{"compound": "LiSnAs", "space_group": "P3m1", "method": "DFT (LDA)", "electronic DOS in a window of about ±0.2 eV centered on the Fermi energy [states/eV per atom]": 0.163, "Fermi-surface average of v_F [10⁵ m/s]": 4.110}
{"compound": "Ca2Pt3Rh", "space_group": "R-3m, no. 166", "system": "[1-100], [0001] shear strain component = +4.5%", "method": "rev-vdW-DF2", "electronic DOS in a window of about ±0.2 eV centered on the Fermi energy [states/eV per atom]": 0.428, "strain energy [meV/atom]": 7.483, "shear stress [GPa]": 2.916}
{"compound": "NbW2RuN4", "space_group": "P3m1", "method": "DFT (r2SCAN)", "electronic DOS in a window of about ±0.2 eV centered on the Fermi energy [states/eV per atom]": 0.460}
{"compound": "GeSi3WZr3", "space_group": "Pm, no. 6", "method": "DFT (PBEsol)", "electronic DOS in a window of about ±0.2 eV centered on the Fermi energy [states/eV per atom]": 0.540, "G_Hill [GPa]": 80.87, "VRH Young's modulus [GPa]": 208.1, "Poisson's ratio (Voigt–Reuss–Hill average)": 0.287, "polycrystalline longitudinal sound velocity [km s⁻¹]": 5.930, "shear sound speed (polycrystalline) [km s⁻¹]": 3.242}
{"compound": "Hf2SiO", "space_group": "P63/mmc", "method": "DFT (PBEsol)", "electronic DOS in a window of about ±0.2 eV centered on the Fermi energy [states/eV per atom]": 0.279, "G_Hill [GPa]": 87.89, "VRH Young's modulus [GPa]": 226.4, "elastic stiffness constant C11 [GPa]": 270.7, "elastic stiffness constant C12 [GPa]": 107.9, "elastic stiffness constant C13 [GPa]": 143.2}
{"compound": "TaW2N3", "space_group": "R32", "method": "MS-B86bl", "electronic DOS in a window of about ±0.2 eV centered on the Fermi energy [states/eV per atom]": 0.453}
{"compound": "AuF2", "space_group": "Cmce, no. 64", "system": "[001] axis strained uniaxially by +2%", "method": "HSE06+D3(BJ)", "electronic DOS in a window of about ±0.2 eV centered on the Fermi energy [states/eV per atom]": 0.269, "strain energy [meV/atom]": 0.362, "uniaxial normal stress (compression negative) [GPa]": 0.397}
{"compound": "Pd2Si", "space_group": "P4/nmm", "method": "MN12-SX", "electronic DOS in a window of about ±0.2 eV centered on the Fermi energy [states/eV per atom]": 0.102}